Computed values

## Hf2CoB2 in Cmmm, no. 65
r²SCAN + spin-orbit coupling results
Hf orbital magnetic moment (spin quantization axis along a): -0.006 μB
orbital magnetic moment of hafnium with spins along the b axis: 0.004 μB

## Mn2Pd5Zn in Pbam, no. 55
r²SCAN + spin-orbit coupling results
orbital moment of Mn for c-axis magnetisation: 0.012 μB
Mn orbital magnetic moment (spin quantization axis along a): 0.013 μB

## Y6MnBi2 in P-62m
r²SCAN + spin-orbit coupling results
orbital moment of Bi for c-axis magnetisation: 0.005 μB
Bi orbital magnetic moment (spin quantization axis along a): 0.007 μB

## NaCrP2Se6 in C2
r²SCAN + spin-orbit coupling results
orbital moment per Cr atom for M ∥ [0.29 0 1]: -0.007 μB
orbital magnetic moment of chromium with spins along the b axis: 0.006 μB

## HfZr4Co5 in P4/mmm, no. 123
r²SCAN + spin-orbit coupling results
orbital moment of Hf for c-axis magnetisation: -0.020 μB
Hf orbital magnetic moment (spin quantization axis along a): -0.014 μB

## SrMn2Sb2 in P-3m1, no. 164
r²SCAN + spin-orbit coupling results
orbital moment of Mn for c-axis magnetisation: 0.011 μB
Mn orbital magnetic moment (spin quantization axis along a): 0.029 μB

## Sc2Ru3Ga in R-3m, no. 166
r²SCAN + spin-orbit coupling results
orbital moment of Ru for c-axis magnetisation: 0.042 μB
Sc orbital magnetic moment (spin quantization axis along a): -0.008 μB
Ru orbital magnetic moment (spin quantization axis along a): 0.045 μB
Ga orbital magnetic moment (spin quantization axis along a): -0.003 μB

## Mn2CoRh in Imm2, no. 44
r²SCAN + spin-orbit coupling results
Rh orbital magnetic moment (spin quantization axis along a): 0.004 μB
orbital moment of Rh for c-axis magnetisation: 0.004 μB